Calculated properties

[DFT (LDA)] A7 P (R-3m): density of states within about 0.2 eV of the Fermi level = 0.183 states/eV per atom, mean Fermi velocity = 6.392 10⁵ m/s
[DFT-r2SCAN] GaNiSc₂O₆ (R3): density of states within about 0.2 eV of the Fermi level = 0.310 states/eV per atom, spin polarisation near the Fermi level = 100 %, largest spin moment on one atom = 0.982 μB
[DFT (LDA)] SnPt₂Y (P6₃/mmc), +1.5% [11̄00] uniaxial strain: density of states within about 0.2 eV of the Fermi level = 0.450 states/eV per atom
[vdW-DF-cx] GaMg (C2/m), -0.8% [001] uniaxial strain: density of states within about 0.2 eV of the Fermi level = 0.367 states/eV per atom, mean Fermi velocity = 10.79 10⁵ m/s
[OFR2] PbSiC2 (R3m): density of states within about 0.2 eV of the Fermi level = 0.247 states/eV per atom
[DFT-r2SCAN] HfTa3W4 (P4/mmm): density of states within about 0.2 eV of the Fermi level = 0.918 states/eV per atom
[r2SCAN+rVV10] silver(II) fluoride (Immm), biaxial ε∥ = +4.5%, (010) plane: density of states within about 0.2 eV of the Fermi level = 0.584 states/eV per atom, mean Fermi velocity = 2.165 10⁵ m/s
[DFT-r2SCAN] Cu3Au-type InPt₃, +0.8% [110] uniaxial strain: density of states within about 0.2 eV of the Fermi level = 0.723 states/eV per atom, mean Fermi velocity = 4.160 10⁵ m/s, energy relative to the unstrained cell = 0.623 meV/atom, uniaxial stress, positive in tension = 1.492 GPa
[optB88-vdW] Ag₂Pd₅Te (I4mm), +2.4% [001] uniaxial strain: density of states within about 0.2 eV of the Fermi level = 0.493 states/eV per atom
[DFT-r2SCAN] vanadium carbide (Cmcm): density of states within about 0.2 eV of the Fermi level = 0.469 states/eV per atom, mean Fermi velocity = 4.939 10⁵ m/s
[DFT-r2SCAN] RhPt₂Fe (I4̄m2): density of states within about 0.2 eV of the Fermi level = 0.934 states/eV per atom, mean Fermi velocity = 2.941 10⁵ m/s, spin polarisation near the Fermi level = -2.32 %, largest spin moment on one atom = 3.425 μB
[DFT-PBEsol] GeSi₆C (Amm2), +1.5% strain along [001], no Poisson relaxation: density of states within about 0.2 eV of the Fermi level = 0.122 states/eV per atom, energy relative to the unstrained cell = 1.679 meV/atom, uniaxial stress, positive in tension = 2.262 GPa
[TPSS] CuBa₂Br₆ (I4/mmm): density of states within about 0.2 eV of the Fermi level = 0.348 states/eV per atom
[SCAN] Ni₂ZrSi (P6₃/mmc) (remark: doubtful: the differences between the cells may be largely numerical noise or rounding): density of states within about 0.2 eV of the Fermi level = 0.673 states/eV per atom
[DFT-PBEsol] AuZnSb (P6₃mc), +3% equibiaxial strain in (0001), other strain components zero: density of states within about 0.2 eV of the Fermi level = 0.326 states/eV per atom, mean in-plane stress, positive in tension = 1.674 GPa
[DFT-HSE06] CuSrSe₂ (Cmcm): density of states within about 0.2 eV of the Fermi level = 0.108 states/eV per atom